Simulation summary

Ag1 Al2 Cu1 (P4mm), gold at the silver position (Au_Ag), 1 in 8
functional: DFT-PBEsol
unit cell dimension a: 2.816 Å
lattice parameter c: 7.513 Å
mean dopant-site bond length (CN = 12): 2.778 Å
relative change in mean atomic volume: 0.032 %

ordered In₀.₅Al₀.₅Sn₂P (P-6m2)
functional: LAK
electronic density of states near the Fermi level (within about 0.4 eV): 0.398 states/eV per atom

stishovite (SiO₂) (P4₂/mnm), neutral interstitial carbon atom (Cᵢ), 24-atom cell, O-rich
functional: MACE-MPA-0 (machine-learned potential)
ΔE_f: 9.8 eV

ordered PtSe₁.₂₅Te₀.₇₅ (P3m1)
functional: r2SCAN+D3(BJ)
unit cell dimension a: 3.858 Å
lattice parameter c: 20.66 Å

O2 Zr1 (P4₂/nmc), titanium at the zirconium position (Ti_Zr), 1 in 8
functional: DFT-PBEsol
mean dopant-site bond length (CN = 4): 1.876 Å
relative change in mean atomic volume: -1.744 %

chalcopyrite AgGaSe2 (I-42d)
functional: DFT-PBE
unit cell dimension a: 6.047 Å
lattice parameter c: 11.25 Å
expt.: a = 5.98, c = 10.88 Å (chalcopyrite, 298 K)

(010) M'-type YTaO₄ surface, 10.8 Å film
functional: DFT-PBEsol
specific surface energy: 0.7 J/m^2

Ag3 Zn1 (Cmmm)
functional: DFT-PBE
electronic density of states near the Fermi level (within about 0.4 eV): 0.258 states/eV per atom

Ga1 P1, germanium at the gallium position (Ge_Ga), 1 in 16
functional: DFT-PBE
unit cell dimension a: 5.522 Å
mean dopant-site bond length (CN = 4): 2.436 Å
relative change in mean atomic volume: 0.964 %

ilmenite-type MnSnO₃, neutral native manganese interstitial (Mnᵢ), 40-atom cell
functional: DFT (r2SCAN)
calculated energy gap between occupied and unoccupied states: 0.000 eV

Na8Se3S (Pm-3m)
functional: WC
calculated bandgap energy: 2.1 eV

(010) C1 N2 Ta3 surface (Amm2), 13.8 Å film
functional: DFT-PBE
calculated bandgap energy: 0.0 eV

Heusler VMn2Al (Fm-3m), (110) surface, 6.1 Å film
functional: DFT (r2SCAN)
remark: doubtful: it includes the strain energy of another functional's geometry
specific surface energy: 2.0 J/m^2

Ca1 O1 Pb1 Sr2 (P4/mmm)
functional: PBE+D3(BJ)
volume per atom: 26 Å³ per atom

BaSeO3 (P21/m), (100) surface, 8.9 Å film
functional: DFT-PBEsol
average nearest-neighbor distance: 1.905 Å
film thickness measured between the outermost atomic centers: 7.371 Å
shortest interatomic distance d_min: 1.702 Å

Hg4Te3Se (P-43m), As substituting for Se, 1 in 4
functional: DFT (r2SCAN)
unit cell dimension a: 6.469 Å
mean dopant-site bond length (CN = 4): 2.579 Å
relative change in mean atomic volume: -0.662 %

alpha-AgCuPO₄, neutral silver antisite on the phosphorus site (Ag_P), 28-atom cell, from the pure elements
functional: PET-OMat-S (machine-learned potential)
ΔE_f: 9.2 eV

InAlAsSb (R3m)
functional: DFT-PBE
remark: doubtful
electronic density of states near the Fermi level (within about 0.2 eV): 0.046 states/eV per atom

WC-type MoN (P-6m2)
functional: DFT-PBEsol
remark: doubtful: it includes the strain energy of another functional's geometry
ΔH_f: -0.5 eV atom⁻¹
expt.: MoN (phase not stated): formation enthalpy -17 kcal/mol

Cu3Se2 (Cmm2), I substituting for Se (8-fold site), 1 in 12
functional: DFT (r2SCAN)
remark: doubtful: it includes the strain energy of another functional's geometry
substitution energy: 0.3 eV

Ga1 In2 N9 Sc6 (P-31m), neutral nitrogen vacancy (V_N) (site 3 of 3), 36-atom cell, from the pure elements
functional: DFT-PBEsol
remark: doubtful: it includes the strain energy of another functional's geometry
ΔE_f: 4.0 eV

MoSSe (P-6m2), Bi substituting for Mo (next to 6 Se), 1 in 8
functional: TPSS
remark: doubtful: it includes the strain energy of another functional's geometry
substitution energy: 5.6 eV

Ge2 Pd3 Pt1 Si2 (Pm)
functional: DFT-PBE
remark: doubtful: it includes the strain energy of another functional's geometry
mixing energy relative to Pd₂GeSi and Pt₂GeSi in the Pmn21 structure: -9.722 meV atom⁻¹

C1 In1 Mn3 (Pm-3m)
functional: DFT (r2SCAN)
remark: doubtful
polycrystalline shear modulus in the Voigt-Reuss-Hill approximation: 83.94 GPa
E_VRH: 207.7 GPa
elastic modulus C11: 259.3 GPa
elastic modulus C12: 67.68 GPa
elastic modulus C44: 76.86 GPa
ν_H: 0.237